First-principles data

When NbIrAgAl (F-43m) is calculated with PET-OMat-S (machine-learned potential), the ΔE_f is -0.3 eV atom⁻¹. We ran HSE06 hybrid DFT on InAlTe₂ (#8) and found that its DOS near E_F (about ±0.4 eV) is 0.184 states/eV per atom. We ran PET-OMat-S (machine-learned potential) on In₄GaAsN₄ (#8) and found that its volume per atom is 17 Å^3/atom. We ran HSE06+D3(BJ) on NiAgC4N4 (Cmcm) and found that its magnetization M is 0.1 μ_B/atom.